First-principles data

According to PBEsol, a MoHfCN(11-20) slab (space group P3m1) (slab thickness = 7.4 Å) has a work function φ of 4.1 eV.
According to r2SCAN, the (001) surface of MnAu2 (space group I4/mmm) (4.3 Å film) has a work function φ of 4.7 eV.
At the PBEsol level, Sc substituting for Ti in a sheet of titanium(IV) selenide (8.33% Sc doping) shows a work function φ of 5.5 eV.
According to r2SCAN+rVV10, the (001) face of hafnium tantalum carbide HfTa2C3 (space group Immm) (slab thickness = 9.6 Å) has a work function φ of 4.4 eV.
At the PW91 level, a film with its surfaces parallel to the (100) planes of intermetallic Ba4Sr (t_film ≈ 11 Å, surface ∥ parent {210}_cubic, outermost Ba → La) shows a work function φ of 2.6 eV.
According to LDA, the (0001) surface of MgAl2 (space group P-3m1) (14.3 Å film) has a work function φ of 4.0 eV.
At the rev-vdW-DF2 level, an intermetallic RuCuAl4(100) slab (space group I422) (slab thickness = 5.9 Å) shows a work function φ of 4.3 eV.
At the PBE level, a Nb2CN(11-20) slab (space group P3m1) (slab thickness = 6.6 Å) shows a work function φ of 3.8 eV.
According to PBE, the (100) surface of PtNi3Al4 (space group Cmmm) (14.6 Å film) has a work function φ of 4.1 eV.
At the LDA level, a sheet of MoSeTe (space group R3m) (5 layers) (remark: doubtful) shows a work function φ of 5.6 eV.
At the r2SCAN+rVV10 level, the (100) face of lanthanum palladium antimonide LaPd2Sb2 (space group P4/nmm) (slab thickness = 7.0 Å) shows a work function φ of 4.2 eV.
According to vdW-DF-cx, the (100) face of hafnium tungsten oxide HfWO4 (space group I-4m2) (slab thickness = 4.0 Å) has a work function φ of 3.7 eV.